First-principles data

Crystal & Case & Method & Remark & Result \\
\hline
Mo(CO)6 on a GaN(0001) slab with NH2 on three out of four top Ga atoms and NH3 on the others & non-dissociative adsorption, θ = 0.95 nm⁻² & r2SCAN+rVV10 & not checked against measurements; the slab has an unscreened polarization field & adsorption energy (negative if bound) -0.48 eV \\
Ru(tmm)(CO)3 adsorbed on Al-terminated RuAl(100) precovered with 22.3 Ru per nm² & 1.61 nm² cell, tmm: trimethylenemethane & r2SCAN+rVV10//rev-vdW-DF2 & the same calculation in rev-vdW-DF2 missed its lab check on clean surfaces; an adsorbed state may be short-lived; it may split as it lands; the search may have missed a lower arrangement of the layer & adsorption energy (negative if bound) -5.57 eV \\
HCOOH adsorbed on hydroxylated monoclinic HfO$_2$(001) with 7.6 × 10¹⁴ bridging OH per cm² & intact molecule, surface coverage 0.95 nm^-2 & HSE06-D3//r2SCAN+rVV10 & not checked against measurements; at best metastable, as a reacted form is lower in r2SCAN+rVV10 & adsorption energy (negative if bound) -1.18 eV \\
CH$_3$CHCH$_2$ adsorbed on CO-precovered Ir(211) with 7.3 CO per nm² & surface cell area 1.09 nm² & r2SCAN+rVV10//rev-vdW-DF2 & the same calculation in rev-vdW-DF2 missed its lab check on clean surfaces; the layer rearranges into a higher form than its reference, and a lower one may exist; the layer has a lower arrangement that the search missed & adsorption energy (negative if bound) -1.73 eV; change in adsorption energy from the clean surface (positive if weaker) 0.55 eV \\